Relaxed structures from a DFT study of Ca on Ga's site next to a vacancy of N in GaN (P63mc)

They can include metastable forms, forms that only their symmetry keeps from distorting, and reference structures, such as a clean host or a free molecule. Many lattices were held, and may come from another functional. Learned potentials proposed many of the starting structures, and made any amorphous part.

A supercell with the defect (1 Ca, 77 Ga and 77 N atoms, charge +2), relaxed in r2SCAN:
155
Lattice="11.1438 -2.7574 5.1846 -1.592 -8.2721 10.3692 6.3679 -5.5148 -10.3692" pbc="T T T"
N 7.963 -6.439 -8.404
Ga 6.324 -7.353 -7.75
N 9.548 -7.35 -5.812
N 12.708 -7.353 -5.821
N 6.367 -7.347 -5.819
N 4.774 -4.608 -5.813
Ga 6.376 -9.181 -5.191
Ga 9.565 -9.185 -5.181
Ga 4.769 -6.434 -5.176
Ga 7.959 -6.437 -5.167
Ga 11.143 -6.436 -5.168
N 6.382 -9.181 -3.25
N 9.554 -9.191 -3.227
N 12.733 -9.191 -3.235
N 15.91 -9.194 -3.23
N 4.773 -6.442 -3.227
N 7.962 -6.432 -3.226
N 11.144 -6.437 -3.225
N 3.182 -3.683 -3.227
N 6.369 -3.678 -3.239
Ga 7.957 -10.086 -2.614
Ga 11.15 -10.106 -2.596
Ga 14.317 -10.108 -2.593
Ga 4.77 -10.034 -2.59
Ga 12.743 -7.353 -2.594
Ga 6.371 -7.342 -2.591
Ga 9.551 -7.347 -2.595
Ga 15.933 -7.341 -2.595
Ga 4.786 -4.603 -2.608
Ga 7.956 -4.593 -2.596
N 4.789 -9.965 -0.688
N 4.798 -4.602 -0.653
N 3.211 -1.848 -0.652
N 7.942 -10.105 -0.649
N 11.14 -10.111 -0.637
N 14.323 -10.106 -0.643
N 12.736 -7.353 -0.638
N 3.168 -7.327 -0.632
N 6.392 -7.319 -0.642
N 9.551 -7.34 -0.641
N 7.964 -4.583 -0.646
N 11.136 -4.607 -0.648
Ca 5.065 -12.116 -0.205
Ga 11.222 -11.94 0.008
Ga 14.33 -11.931 -0.004
Ga 3.192 -9.186 -0.007
Ga 12.743 -9.183 0.004
Ga 6.343 -9.136 0.015
Ga 9.586 -9.141 0.008
Ga 14.337 -6.452 -0.001
Ga 4.78 -6.442 -0.007
Ga 7.964 -6.41 0.004
Ga 11.151 -6.44 -0.001
Ga 3.219 -3.747 -0.002
Ga 6.379 -3.678 0.002
Ga 9.55 -3.681 -0.013
Ga 8.339 -11.749 0.147
Ga 1.603 -1.348 0.141
N 14.31 -11.937 1.936
N 3.189 -9.193 1.949
N 4.778 -6.432 1.946
N 3.188 -3.669 1.943
N 9.547 -3.692 1.932
N 9.551 -14.703 1.962
N 4.796 -11.962 2.037
N 7.969 -11.949 1.972
N 11.14 -11.948 1.952
N 6.368 -9.187 1.96
N 9.547 -9.198 1.953
N 12.727 -9.19 1.955
N 1.586 -6.431 1.975
N 7.959 -6.437 1.952
N 11.142 -6.439 1.956
N 6.367 -3.676 1.951
Ga 6.35 -12.857 2.642
Ga 9.586 -12.886 2.64
Ga 12.74 -12.869 2.604
Ga 4.773 -10.131 2.59
Ga 7.945 -10.072 2.63
Ga 11.145 -10.109 2.605
Ga 14.32 -10.104 2.602
Ga 3.195 -7.363 2.574
Ga 9.543 -7.353 2.589
Ga 12.734 -7.359 2.593
Ga 6.364 -7.35 2.594
Ga 1.595 -4.585 2.58
Ga 4.782 -4.602 2.593
Ga 7.951 -4.604 2.594
Ga 11.119 -4.605 2.569
Ga 3.218 -1.849 2.63
Ga 6.372 -1.846 2.605
N 14.207 -15.705 4.493
N 12.735 -12.867 4.55
N 1.612 -10.127 4.538
N 3.202 -7.361 4.534
N 6.363 -7.368 4.545
N 9.535 -7.368 4.543
N 1.601 -4.573 4.531
N 4.771 -4.599 4.543
N 7.935 -4.632 4.542
N 11.124 -4.582 4.533
N 6.39 -12.879 4.57
N 9.56 -12.864 4.569
N 4.778 -10.109 4.556
N 7.959 -10.114 4.563
N 11.14 -10.109 4.555
N 12.729 -7.341 4.553
Ga 1.654 -6.399 5.111
Ga 12.731 -14.717 5.181
Ga 4.776 -11.953 5.172
Ga 7.966 -11.951 5.206
Ga 11.159 -11.946 5.204
Ga 3.195 -9.198 5.177
Ga 6.358 -9.197 5.193
Ga 9.551 -9.204 5.202
Ga 12.728 -9.193 5.197
Ga 11.106 -6.486 5.188
Ga 4.79 -6.435 5.179
Ga 7.939 -6.45 5.187
Ga 6.362 -3.676 5.181
Ga 9.483 -3.679 5.196
N 12.736 -14.712 7.136
N 7.962 -11.946 7.149
N 3.181 -9.19 7.139
N 6.367 -9.193 7.143
N 1.628 -6.416 7.122
N 4.781 -6.431 7.136
N 7.96 -6.434 7.137
N 11.143 -6.423 7.133
N 11.148 -11.944 7.164
N 9.556 -9.19 7.16
Ga 0.012 -7.359 7.204
Ga 9.548 -12.874 7.767
Ga 12.753 -12.88 7.76
Ga 1.612 -10.127 7.755
Ga 4.78 -10.119 7.769
Ga 7.954 -10.111 7.773
Ga 11.143 -10.11 7.796
Ga 3.21 -7.361 7.754
Ga 6.374 -7.356 7.766
Ga 9.546 -7.345 7.772
N 4.768 -10.111 9.723
N 7.948 -10.111 9.731
N 3.211 -7.37 9.717
N 6.386 -7.359 9.716
N 9.556 -7.336 9.728
N 11.142 -10.106 9.813
Ga 11.152 -12.015 10.297
Ga 9.495 -9.156 10.333
Ga 3.206 -9.205 10.397
Ga 6.355 -9.191 10.363
N 11.146 -11.987 12.309
N 6.347 -9.181 12.302
N 9.529 -9.176 12.37
Ga 7.891 -10.141 12.961
